{"formula": "gaseous BMe3(PH3)⁻", "case": "doublet, in loosely held pieces, anion of: trimethyl(phosphine)boron", "xc": "ωB97X-D3(BJ)", "remark": "the ion is at best metastable", "ZPE [eV]": 3.724}
{"formula": "gaseous SiBr2I2⁺", "case": "doublet, rearranged, cation of: dibromodiiodosilane", "xc": "ωB97X-D3(BJ)", "ZPE [eV]": 0.133, "ω_min (harmonic) [cm⁻¹]": 62, "harmonic wavenumber of the highest-frequency mode [cm⁻¹]": 575}
{"formula": "gaseous RhCl2Br⁻", "case": "quartet, anion of: bromodichlororhodium", "xc": "ωB97X-D3(BJ)", "remark": "a ground state's spin is unsure", "ZPE [eV]": 0.066}
{"formula": "gaseous HfMeCl3⁻", "case": "doublet, anion of: trichloro(methyl)hafnium", "xc": "ωB97X-D3(BJ)", "ZPE [eV]": 1.007, "ω_min (harmonic) [cm⁻¹]": 64, "harmonic wavenumber of the highest-frequency mode [cm⁻¹]": 3113}
{"formula": "gaseous MoH2Cl⁻", "case": "quintet, anion of: chlorodihydridomolybdenum", "xc": "ωB97X-D3(BJ)", "ZPE [eV]": 0.286}
{"formula": "gaseous 4-FC6H4NH2⁺", "case": "doublet, cation of: 4-fluoroaniline", "xc": "ωB97X-D3(BJ)", "ZPE [eV]": 3.018}
{"formula": "gaseous IrCl3", "case": "name: iridium trichloride", "xc": "ωB97X-D3(BJ)", "ZPE [eV]": 0.098}
{"formula": "gaseous BHMeCl⁻", "case": "doublet, anion of: chloro(methyl)borane", "xc": "ωB97X-D3(BJ)", "remark": "the ion is at best metastable", "ZPE [eV]": 1.306, "ω_min (harmonic) [cm⁻¹]": 204, "harmonic wavenumber of the highest-frequency mode [cm⁻¹]": 3076}
{"formula": "gaseous Mo(OMe)3⁻", "case": "triplet, anion of: trimethoxomolybdenum", "xc": "ωB97X-D3(BJ)", "ZPE [eV]": 3.339}
{"formula": "gaseous Ge(O)H", "case": "name: hydridooxogermanium", "xc": "ωB97X-D3(BJ)", "ZPE [eV]": 0.201}
{"formula": "gaseous TaO2H⁻", "case": "doublet, anion of: hydridodioxotantalum", "xc": "ωB97X-D3(BJ)", "ZPE [eV]": 0.295}
{"formula": "gaseous SiMe2(NHMe)⁺", "case": "singlet, cation of: dimethyl(methylamido)silicon", "xc": "ωB97X-D3(BJ)", "ZPE [eV]": 3.543}
{"formula": "gaseous PBr⁻", "case": "doublet, anion of: phosphorus monobromide", "xc": "ωB97X-D3(BJ)", "ZPE [eV]": 0.021, "vibrational frequency (harmonic) [cm⁻¹]": 345}
{"formula": "gaseous HfF4(OMe2)⁺", "case": "doublet, in loosely held pieces, cation of: (dimethyl ether)tetrafluorohafnium", "xc": "ωB97X-D3(BJ)", "ZPE [eV]": 2.331}
{"formula": "gaseous Mg(SH)⁺", "case": "singlet, cation of: (sulfanyl)magnesium", "xc": "ωB97X-D3(BJ)", "ZPE [eV]": 0.238}
{"formula": "gaseous N2⁺", "case": "doublet, cation of: nitrogen", "xc": "ωB97X-D3(BJ)", "ZPE [eV]": 0.147, "vibrational frequency (harmonic) [cm⁻¹]": 2368}
{"formula": "gaseous RuI4", "case": "name: ruthenium tetraiodide", "xc": "ωB97X-D3(BJ)", "ZPE [eV]": 0.081, "ω_min (harmonic) [cm⁻¹]": 46, "harmonic wavenumber of the highest-frequency mode [cm⁻¹]": 293}
{"formula": "gaseous borazine", "xc": "ωB97X-D3(BJ)", "ZPE [eV]": 2.554}
{"formula": "gaseous SiCl3(NEtMe)", "case": "name: trichloro(ethylmethylamino)silane", "xc": "ωB97X-D3(BJ)", "ZPE [eV]": 3.214}
{"formula": "gaseous Ru(CO)(PMe3)⁺", "case": "doublet, cation of: carbonyl(trimethylphosphine)ruthenium", "xc": "ωB97X-D3(BJ)", "ZPE [eV]": 3.380}
{"formula": "gaseous TiI⁻", "case": "triplet, anion of: titanium monoiodide", "xc": "ωB97X-D3(BJ)", "ZPE [eV]": 0.011, "vibrational frequency (harmonic) [cm⁻¹]": 185}
{"formula": "gaseous BiCl3⁺", "case": "doublet, cation of: bismuth trichloride", "xc": "ωB97X-D3(BJ)", "ZPE [eV]": 0.088}
{"formula": "gaseous Zr(MeCp)(OMe)⁻", "case": "doublet, anion of: methoxo(methylcyclopentadienyl)zirconium", "xc": "ωB97X-D3(BJ)", "remark": "a ground state's spin is unsure", "ZPE [eV]": 4.129}
{"formula": "gaseous BOCl2", "case": "name: dichlorooxoboron", "xc": "ωB97X-D3(BJ)", "ZPE [eV]": 0.239}